Calculated properties

Ni2Si (Pnma), Ar trapped at a vacancy of Ni, energetically preferred Ni site, 10 Ni and 6 Si in the coordination shell of Ar by r²SCAN -> shortest Ar-Ni interatomic distance 2.57 angstrom, shortest Ar-Si interatomic distance 2.61 angstrom, off-centre distance of argon from the closest ideal nickel site (vacated) 0.10 angstrom